- CHCCHCH₂CHC adsorbed on the Pt(111) surface: RPBE//rev-vdW-DF2 (remark: the same calculation in rev-vdW-DF2 missed its lab check) formation energy (reference species: CH₄(g), H₂(g)) 8.06 eV
- hydrogen interstitial near the interface between orthorhombic HfO₂(100) and amorphous SiO₂, 6.4 Å into the amorphous SiO2 from interface 1, bonded to 1 O at charge +1, bonded to 1 Si at charge -1, Fermi level at the VBM of orthorhombic HfO2, against H2 molecules: HISS (remark: one site in one model; not checked against measurements) defect formation energy in charge state +1 -3.07 eV
- N on O's site in amorphous Ga-Zn oxide (Ga:Zn = 1:2), at an O site originally bonded to Ga at 1.89 Å, Ga at 1.95 Å, Zn at 2.09 Å, Zn at 2.15 Å, Fermi level at the conduction band minimum, against ½N2 and ½O2: HSE (remark: a learned potential made the glass; not checked against measurements, and a related check on crystals missed; one site in one model; may include the glass's own relaxation) formation energy in charge state +1 4.91 eV, formation energy in charge state -1 3.09 eV
- CF₃C(O)CHC(CF₂)OH adsorbed on the Al/Cu-terminated (001) surface of η2-CuAl, indexed with b < c < a: optB88-vdW//rev-vdW-DF2 (remark: the same calculation in rev-vdW-DF2 missed its lab check; some starts fell apart, so it may be short-lived) formation energy ΔEf with respect to gaseous H₂O, CH₄, HF and H₂ 6.83 eV
- N on O's site in amorphous In-Ga-Zn oxide (In:Ga:Zn = 3:1:1), at an O site originally bonded to Zn at 1.92 Å, In at 2.06 Å, In at 2.08 Å, Fermi level at the conduction band minimum, against ½N2 and ½O2: DD-PBE0 (remark: a learned potential made the glass; not checked against measurements, and a related check on crystals missed; one site in one model; includes a lasting rearrangement of the glass) formation energy in charge state +1 5.23 eV
- interstitial O near the interface of orthorhombic Hf0.5Zr0.5O2(100) on amorphous SiO2, 1.2 Å into the amorphous SiO2 from interface 1, bonded to 1 O + 1 Si at charge +2, bonded to 1 Hf + 1 Si at charge -2, Fermi level at the VBM of orthorhombic Hf0.5Zr0.5O2, against O2 molecules: HISS (remark: one site in one model; not checked against measurements) defect formation energy in charge state 0 0.94 eV, defect formation energy in charge state -1 4.21 eV
- substitutional fluorine impurity (F_O) in an amorphous oxide of In and Zn in the atomic ratio 1:2, at an O site originally bonded to Zn at 1.95 Å, In at 2.15 Å, In at 2.23 Å, Zn at 2.46 Å, In at 2.48 Å, Fermi level at the conduction band minimum, against ½F2 and ½O2: r²SCAN (remark: a learned potential made the glass; not checked against measurements; one site in one model) formation energy in charge state +1 -2.02 eV
- interstitial H near the interface of SiO2 on relaxed Si0.25Ge0.75(001), 1.0 Å into the amorphous SiO2 from interface 2, bonded to 1 Ge + 1 Si at charge +1, bonded to 1 Si at charge -1, Fermi level at the VBM of Si0.25Ge0.75, against H2 molecules: r²SCAN (remark: one site in one model; not checked against measurements) defect formation energy in charge state +1 1.11 eV, defect formation energy in charge state 0 1.44 eV
- interstitial F in amorphous Ga-Zn oxide (Ga:Zn = 2:1), at a site where it rests at charge -1 as a fluoride ion, with F bonded to Ga at 1.84 Å, Fermi level at the conduction band minimum, against ½F2: HISS (remark: a learned potential made the glass; not checked against measurements; one site in one model) formation energy in charge state -1 -3.82 eV
- an O vacancy near the interface of amorphous La2O3 on amorphous HfO2, 4.9 Å into the amorphous La2O3 from interface 1, at a site bonded to 4 La, Fermi level at the VBM of amorphous La2O3, against O2 molecules: HSE (remark: one site in one model; not checked against measurements) defect formation energy in charge state 0 5.68 eV, defect formation energy in charge state -1 10.06 eV, defect formation energy in charge state -2 14.62 eV
- H_i near a-Al₂O₃ on β-Ga₂O₃(2̄01), 0.2 Å into the β-Ga2O3 from interface 1, bonded to 1 O at charge +1, bonded to 3 Al at charge -1, Fermi level at the VBM of β-Ga2O3, against H2 molecules: HSE (remark: one site in one model; not checked against measurements) defect formation energy in charge state +1 -3.18 eV, defect formation energy in charge state 0 2.72 eV, defect formation energy in charge state -1 5.49 eV
- O_i near the a-Al₂O₃/a-InGaZnO₄ interface, 3.0 Å into the amorphous InGaZnO4 from interface 2, bonded to 1 In + 1 O + 1 Zn at charge 0, bonded to 1 Al + 2 In + 1 Zn at charge -2, Fermi level at the VBM of amorphous InGaZnO4, against O2 molecules: HSE (remark: one site in one model; not checked against measurements) defect formation energy in charge state 0 1.08 eV
- In vacancy near the interface of In₀.₅Ga₀.₅As strained in-plane to the InP(001) lattice, 8.1 Å into the In0.5Ga0.5As from interface 1, at a site bonded to 4 As, Fermi level at the VBM of In0.5Ga0.5As, against tetragonal In: r²SCAN (remark: one site in one model; the defect moves or rebonds away from this site; not checked against measurements) defect formation energy in charge state +3 3.46 eV, defect formation energy in charge state +2 3.47 eV, defect formation energy in charge state 0 3.59 eV
- SiIOH/MoSi₂(110) (tetragonal phase, Mo/Si-terminated): r2SCAN+rVV10//rev-vdW-DF2 (remark: the same calculation in rev-vdW-DF2 missed its lab check; some starts fell apart, so it may be short-lived) formation energy ΔEf with respect to gaseous H₂O, SiH₄, HI and H₂ -2.96 eV
- CH₃CH₂O(ads) on Ru(0001) with an initial acetylacetonate coverage of 2.5 per nm², 1.59 nm² cell, acac: acetylacetonate: optB88-vdW//rev-vdW-DF2 (remark: the same calculation in rev-vdW-DF2 missed its lab check on clean surfaces; an adsorbed state may be short-lived) E_f [CH₄(g)/H₂O(g)/H₂(g) reference] 0.81 eV
- Ir(CH2CHCH2)(CH2CHCH) adsorbed on Al/Ir-terminated IrAl(110) precovered with 5.9 AlCl per nm², 1.02 nm² cell: rev-vdW-DF2 (remark: this method missed its lab check on clean surfaces; the layer rearranges into a higher form than its reference, and a lower one may exist; an adsorbed state may be short-lived) formation energy referenced to solid Ir and gas-phase CH₄ and H₂ 7.77 eV, adsorption energy penalty vs. the clean surface (positive = weaker binding) 2.79 eV
- V_O–H complex, with one H inside the vacancy, in a-InGaSnZnO (In:Ga:Sn:Zn = 2:1:1:2), mean over sites, Fermi level at the conduction band minimum, against ½O₂ and ½H₂: HSE (remark: a learned potential made the glass; not checked against measurements) formation energy in charge state +1 2.96 eV
- adsorbed CF₃CO on Ir(111) with preadsorbed O at 5.8 atoms/nm², lateral cell area: 1.03 nm²: rev-vdW-DF2 (remark: this method missed its lab check on clean surfaces) formation energy ΔEf with respect to gaseous H₂O, CH₄, HF and H₂ 3.88 eV, adsorption energy penalty vs. the clean surface (positive = weaker binding) 0.24 eV
- H interstitial close to the Ge(001)/HfO₂ interface, 3.8 Å into the amorphous HfO2 from interface 1, the upper (001) face of Ge against HfO2, bonded to 1 O at charge +1, bonded to 3 Hf at charge -1, Fermi level at the VBM of Ge, against H2 molecules: HSE (remark: one site in one model; includes a wider rearrangement of the stack; its rebonding leaves an atom further out short of a bond; not checked against measurements) defect formation energy in charge state 0 1.11 eV, defect formation energy in charge state -1 1.21 eV
- SiHCl₂ adsorbate on delta-Ni₂Si(100) indexed with b < a < c, Ni termination, precovered with CH₂CHCH₂ at 2.9 nm⁻², lateral cell area: 1.05 nm²: r2SCAN+rVV10//rev-vdW-DF2 (remark: the same calculation in rev-vdW-DF2 missed its lab check on clean surfaces) E_f [HCl(g)/SiH₄(g)/H₂(g) reference] -2.83 eV, adsorption energy penalty vs. the clean surface (positive = weaker binding) 0.93 eV
- substitutional fluorine impurity (F_O) in amorphous In-Ga-Zn-O of composition In:Ga:Zn = 10:1:1, O site originally coordinated by Zn (2.03 Å) and three In (2.13, 2.16, 2.37 Å), EF at the CBM, referenced to ½F₂ and ½O₂: HSE06 (relaxed in HSE06) (remark: a learned potential made the glass; not checked against measurements; one site in one model; includes a lasting rearrangement of the glass) formation energy in charge state +1 -1.46 eV
- H_i defect in amorphous In-W oxide, cation ratio In:W = 5:1, site average, EF at the conduction-band edge, referenced to ½H₂: r²SCAN (remark: a learned potential made the glass; not checked against measurements; single trapped electrons weren't searched, and may be lower in hybrids) formation energy in charge state +1 -0.73 eV, formation energy in charge state -1 0.33 eV, formation energy in charge state -1 (hydride configurations only for charge -1) 1.02 eV
- atomic Ta adsorbed on Si-terminated TaSi2(10-12) precovered with 15.7 Si per nm², 1.53 nm² cell: optB88-vdW//rev-vdW-DF2 (remark: the same calculation in rev-vdW-DF2 missed its lab check on clean surfaces; the surface itself rearranges; the layer rearranges into a lower form than its reference; an adsorbed state may be short-lived; the layer is metastable) formation energy referenced to solid Ta -0.08 eV, adsorption energy penalty vs. the clean surface (positive = weaker binding) -1.03 eV
- Si vacancy (V_Si) near the SiO₂/4H-SiC(11̄00) interface, 2.1 Å into the 4H-SiC from interface 2, at a site bonded to 4 C, Fermi level at the VBM of 4H-SiC, against Si: HISS (remark: one site in one model; not checked against measurements) defect formation energy in charge state -1 10.03 eV, defect formation energy in charge state -2 13.11 eV, defect formation energy in charge state -3 16.76 eV
- interstitial O₂ molecule in a-InGaZnO of composition In:Ga:Zn = 4:2:3, at a site beside a void where it rests at charge 0 as a triplet O2 molecule, with O bonded to Zn at 2.32 Å, Zn at 2.37 Å, and O bonded to Zn at 2.23 Å, Fermi level at the conduction band minimum, against O2 gas: HSE (remark: a learned potential made the glass; not checked against measurements, and a related check on crystals missed; without dispersion; one site in one model; includes a lasting rearrangement of the glass) formation energy in charge state -1 0.73 eV
- CH2C(CH2)NH2 adsorbed on Ni/Si-terminated NiSi(010) (axes b < a < c): r2SCAN+rVV10//rev-vdW-DF2 (remark: the same calculation in rev-vdW-DF2 missed its lab check) E_f [CH₄(g)/NH₃(g)/H₂(g) reference] 1.60 eV
- atomic O adsorbed on Ru/Si-terminated CsCl-type RuSi(110) precovered with 14.4 Si per nm², lateral cell area: 0.97 nm²: optB88-vdW//rev-vdW-DF2 (remark: the same calculation in rev-vdW-DF2 missed its lab check on clean surfaces) formation energy (reference species: H₂O(g), H₂(g)) -1.66 eV, adsorption energy penalty vs. the clean surface (positive = weaker binding) -1.34 eV
- RhCl adsorbed on Al/Rh-terminated RhAl(110) precovered with 5.9 AlCl per nm², 1.01 nm² cell: optB88-vdW//rev-vdW-DF2 (remark: the same calculation in rev-vdW-DF2 missed its lab check on clean surfaces; an adsorbed state may be short-lived) formation energy referenced to solid Rh and gas-phase HCl and H₂ -1.81 eV, adsorption energy penalty vs. the clean surface (positive = weaker binding) -1.53 eV
- SiH3SiH2 adsorbed on Si-terminated NbSi2(10-12) precovered with 9.1 Cl per nm², 1.53 nm² cell: r2SCAN+rVV10//rev-vdW-DF2 (remark: the same calculation in rev-vdW-DF2 missed its lab check on clean surfaces; the surface itself rearranges; the layer rearranges into a higher form than its reference, and a lower one may exist; an adsorbed state may be short-lived; the layer has a lower arrangement that the search missed; the search may have missed a lower arrangement of the layer; may include a further rebuilding of the surface) formation energy (reference species: SiH₄(g), H₂(g)) 0.21 eV
- SiH₃ on Si-terminated tetragonal WSi₂(112) in the presence of preadsorbed tungsten (18.5 × 10¹⁴ atoms/cm²), lateral cell area: 1.24 nm²: rev-vdW-DF2 (remark: this method missed its lab check on clean surfaces; an adsorbed state may be short-lived; the layer is metastable) formation energy (reference species: SiH₄(g), H₂(g)) -2.83 eV
- substitutional fluorine impurity (F_O) in an amorphous oxide of Ga and Zn in the atomic ratio 1:5, mean over 5 sites with 3 Zn around the defect's anion, Fermi level at the conduction band minimum, against ½F2 and ½O2: HSE (remark: a learned potential made the glass; not checked against measurements) formation energy in charge state +1 -0.56 eV
- an O vacancy near the interface of Al2O3 on In0.5Ga0.5As(110), 4.2 Å into the amorphous Al2O3 from interface 2, the lower (110) face of In0.5Ga0.5As against Al2O3, at a site bonded to 3 Al, Fermi level at the VBM of In0.5Ga0.5As, against O2 molecules: HISS (remark: one site in one model; includes a wider rearrangement of the stack; a lower structure may be missing; not checked against measurements) defect formation energy in charge state +2 5.35 eV